With r2SCAN meta-GGA, we obtain for La4Ag3Ga2 (space group P-3m1) a 400–700 nm absorption cross section per volume of a sphere in water in the small-particle limit of 21 μm²/μm³ and a 700–1350 nm absorption cross section per volume of a sphere in water in the small-particle limit of 5.1 μm²/μm³.

Calculations on orthorhombic Ru5Ir3 (space group Cmmm) with r2SCAN meta-GGA yield a 400–700 nm absorption cross section per volume of a sphere in water in the small-particle limit of 6.1 μm²/μm³ and a 700–1350 nm absorption cross section per volume of a sphere in water in the small-particle limit of 2.0 μm²/μm³.

With r2SCAN meta-GGA, we obtain for tetragonal Sc5Ni2Te (space group I4/mcm) a 400–700 nm absorption cross section per volume of a sphere in water in the small-particle limit of 17 μm²/μm³ and a 700–1350 nm absorption cross section per volume of a sphere in water in the small-particle limit of 6.0 μm²/μm³.

With r2SCAN meta-GGA, we obtain for SrCu2SeS (space group Cmcm) a 400–700 nm absorption cross section per volume of a sphere in water in the small-particle limit of 12 μm²/μm³ and a 700–1350 nm absorption cross section per volume of a sphere in water in the small-particle limit of 2.8 μm²/μm³.

Calculations on hexagonal Mg6PtAu2 (space group P-62m) with r2SCAN meta-GGA yield a 400–700 nm absorption cross section per volume of a sphere in water in the small-particle limit of 15 μm²/μm³ and a 700–1350 nm absorption cross section per volume of a sphere in water in the small-particle limit of 3.0 μm²/μm³.

Calculations on Mo10Si5P (space group I422) with r2SCAN meta-GGA yield a 400–700 nm absorption cross section per volume of a sphere in water in the small-particle limit of 11 μm²/μm³ and a 700–1350 nm absorption cross section per volume of a sphere in water in the small-particle limit of 3.9 μm²/μm³.

Calculations on orthorhombic Sr2Pt2Al (space group Immm) with r2SCAN meta-GGA yield a 400–700 nm absorption cross section per volume of a sphere in water in the small-particle limit of 27 μm²/μm³ and a 700–1350 nm absorption cross section per volume of a sphere in water in the small-particle limit of 7.1 μm²/μm³.

With r2SCAN meta-GGA, we obtain for BaCaNi3Ge2 (space group Pmma) a 400–700 nm absorption cross section per volume of a sphere in water in the small-particle limit of 26 μm²/μm³ and a 700–1350 nm absorption cross section per volume of a sphere in water in the small-particle limit of 5.9 μm²/μm³.

With r2SCAN+rVV10, we obtain for orthorhombic In3Te (space group Pmmn) a 400–700 nm absorption cross section per volume of a sphere in water in the small-particle limit of 8.9 μm²/μm³ and a 700–1350 nm absorption cross section per volume of a sphere in water in the small-particle limit of 2.6 μm²/μm³.

Calculations on L12 ScPt3 (space group Pm-3m) with r2SCAN meta-GGA yield a 400–700 nm absorption cross section per volume of a sphere in water in the small-particle limit of 6.8 μm²/μm³ and a 700–1350 nm absorption cross section per volume of a sphere in water in the small-particle limit of 4.5 μm²/μm³.

With r2SCAN meta-GGA, we obtain for hexagonal PuGa2 (space group P6/mmm) a 400–700 nm absorption cross section per volume of a sphere in water in the small-particle limit of 13 μm²/μm³ and a 700–1350 nm absorption cross section per volume of a sphere in water in the small-particle limit of 6.3 μm²/μm³.

With r2SCAN meta-GGA, we obtain for tetragonal SrScIn2 (space group P4/mmm) a 400–700 nm absorption cross section per volume of a sphere in water in the small-particle limit of 17 μm²/μm³ and a 700–1350 nm absorption cross section per volume of a sphere in water in the small-particle limit of 6.5 μm²/μm³.

With r2SCAN meta-GGA, we obtain for orthorhombic Ti2GaAl5 (space group Pbam) a 400–700 nm absorption cross section per volume of a sphere in water in the small-particle limit of 14 μm²/μm³ and a 700–1350 nm absorption cross section per volume of a sphere in water in the small-particle limit of 7.8 μm²/μm³.

Calculations on YPd2ZnGa2 (space group P-3m1) with r2SCAN meta-GGA yield a 400–700 nm absorption cross section per volume of a sphere in water in the small-particle limit of 28 μm²/μm³ and a 700–1350 nm absorption cross section per volume of a sphere in water in the small-particle limit of 4.9 μm²/μm³.

With r2SCAN meta-GGA, we obtain for tetragonal Ho7Co4InGe12 (space group P4/m) a 400–700 nm absorption cross section per volume of a sphere in water in the small-particle limit of 12 μm²/μm³ and a 700–1350 nm absorption cross section per volume of a sphere in water in the small-particle limit of 4.7 μm²/μm³.

With r2SCAN meta-GGA, we obtain for cubic La12Ni6Sn (space group Im-3) a 400–700 nm absorption cross section per volume of a sphere in water in the small-particle limit of 18 μm²/μm³ and a 700–1350 nm absorption cross section per volume of a sphere in water in the small-particle limit of 5.0 μm²/μm³.

With r2SCAN meta-GGA, we obtain for trigonal Ti6Ta2Mo (space group P-3) a 400–700 nm absorption cross section per volume of a sphere in water in the small-particle limit of 12 μm²/μm³ and a 700–1350 nm absorption cross section per volume of a sphere in water in the small-particle limit of 3.2 μm²/μm³.

Calculations on tetragonal YScNi2B2C2 (space group P4mm) with r2SCAN meta-GGA yield a 400–700 nm absorption cross section per volume of a sphere in water in the small-particle limit of 15 μm²/μm³ and a 700–1350 nm absorption cross section per volume of a sphere in water in the small-particle limit of 5.7 μm²/μm³.

Calculations on tetragonal Zr3Zn2 (space group P4/mmm) with r2SCAN meta-GGA yield a 400–700 nm absorption cross section per volume of a sphere in water in the small-particle limit of 13 μm²/μm³ and a 700–1350 nm absorption cross section per volume of a sphere in water in the small-particle limit of 5.1 μm²/μm³.

Calculations on rhombohedral BaMg2Ag (space group R3m) with r2SCAN meta-GGA yield a 400–700 nm absorption cross section per volume of a sphere in water in the small-particle limit of 33 μm²/μm³ and a 700–1350 nm absorption cross section per volume of a sphere in water in the small-particle limit of 6.0 μm²/μm³.

With r2SCAN meta-GGA, we obtain for tetragonal MoCo3Ga2 (space group P4/mmm) a 400–700 nm absorption cross section per volume of a sphere in water in the small-particle limit of 12 μm²/μm³ and a 700–1350 nm absorption cross section per volume of a sphere in water in the small-particle limit of 4.9 μm²/μm³.

With r2SCAN meta-GGA, we obtain for tetragonal Sr2ZnAl7 (space group P-4m2) a 400–700 nm absorption cross section per volume of a sphere in water in the small-particle limit of 8.9 μm²/μm³ and a 700–1350 nm absorption cross section per volume of a sphere in water in the small-particle limit of 4.9 μm²/μm³.

Calculations on Co2NiAl3 (space group P4/mmm) with r2SCAN meta-GGA yield a 400–700 nm absorption cross section per volume of a sphere in water in the small-particle limit of 20 μm²/μm³ and a 700–1350 nm absorption cross section per volume of a sphere in water in the small-particle limit of 8.5 μm²/μm³.

With r2SCAN meta-GGA, we obtain for orthorhombic CaCu2ZnGa (space group Imm2) a 400–700 nm absorption cross section per volume of a sphere in water in the small-particle limit of 24 μm²/μm³ and a 700–1350 nm absorption cross section per volume of a sphere in water in the small-particle limit of 3.6 μm²/μm³.